Computed values

Cd5Mg2Te7 (R3m) (under uniaxial strain of -0.8% in the [0001] direction) was studied in PET-OMat-S (machine-learned potential), where its energy relative to the unstrained structure equals 0.299 meV atom⁻¹ and its uniaxial stress σ (positive in tension) equals -0.349 GPa. plutonium dodecaboride (Fm-3m) (under uniaxial strain of +3% in the [001] direction) was studied in MACE-MPA-0 (machine-learned potential), where its energy relative to the unstrained structure equals 5.203 meV atom⁻¹ and its uniaxial stress σ (positive in tension) equals 7.254 GPa. Within MACE-MPA-0 (machine-learned potential), In3GaAs3P (P4/mmm) (ε_biax = -1.2% in the (001) plane) is found to have an energy relative to the unstrained structure of 3.022 meV atom⁻¹ and an average in-plane stress (σxx + σyy)/2 (tensile > 0) of -1.903 GPa. In2Ga2GeO8 (C2/m) (-3% (001) biaxial strain, out-of-plane dimension fixed) was studied in r2SCAN, where its energy relative to the unstrained structure equals 28.78 meV atom⁻¹ and its average in-plane stress (σxx + σyy)/2 (tensile > 0) equals -11.80 GPa. Within r2SCAN, uranium dialuminide (Fd-3m) (under uniaxial strain of +1% in the [001] direction) (remark: doubtful) is found to have an energy relative to the unstrained structure of 0.963 meV atom⁻¹ and a uniaxial stress σ (positive in tension) of 1.674 GPa. InSiTe3 (P-31m) (ε_biax = -0.5% in the (0001) plane) was studied in r²SCAN+D3(BJ), where its energy relative to the unstrained structure equals 0.500 meV atom⁻¹ and its average in-plane stress (σxx + σyy)/2 (tensile > 0) equals -0.508 GPa. MgPd5Al4 (P4/mmm) (-3% (100) biaxial strain, out-of-plane dimension fixed) was studied in r2SCAN (remark: doubtful), where its energy relative to the unstrained structure equals 27.79 meV atom⁻¹. Within PBEsol+D3(BJ), ordered MgSe0.5S0.5 (P-4m2) (under uniaxial strain of -2% in the [100] direction) is found to have an energy relative to the unstrained structure of 1.449 meV atom⁻¹ and a uniaxial stress σ (positive in tension) of -0.942 GPa. kyanite (Al2SiO5) (P-1) (under uniaxial strain of +1.5% in the [010] direction) was studied in PET-OMat-S (machine-learned potential), where its energy relative to the unstrained structure equals 1.969 meV atom⁻¹ and its uniaxial stress σ (positive in tension) equals 4.392 GPa. Within r2SCAN, ordered Sn0.5Ge0.5 (Amm2) (under uniaxial strain of -1.5% in the [100] direction, other dimensions fixed) (remark: doubtful) is found to have an energy relative to the unstrained structure of 1.945 meV atom⁻¹. guanajuatite (dibismuth triselenide) (ε_biax = -0.75% in the (001) plane) was studied in PBEsol, where its energy relative to the unstrained structure equals 0.644 meV atom⁻¹ and its average in-plane stress (σxx + σyy)/2 (tensile > 0) equals -0.484 GPa. Within r²SCAN+D3(BJ), HfTiSSe3 (Pm) ([010], [100] shear strain component = +3%) is found to have an energy relative to the unstrained structure of 0.808 meV atom⁻¹ and a shear stress component of 0.372 GPa.